Simulation summary

Task: estimate the ωB97M(2) with measured sublimation enthalpies result for the reaction Ru(dmpd)2(g) + 14 O2(g) → Ru(s) + 14 CO2(g) + 11 H2(g) (dmpd: 2,4-dimethylpentadienyl) (remark: the same calculation in ωB97M-V missed its lab check).
Answer: 298 K reaction enthalpy -57.09 eV

Q: What does ωB97M-V with measured sublimation enthalpies give for the reaction MoOCl4(g) + 2 NH3(g) → Mo(s) + N2(g) + 4 HCl(g) + H2O(g) (remark: this method missed its lab check)?
A: The 298 K reaction enthalpy is -0.10 eV.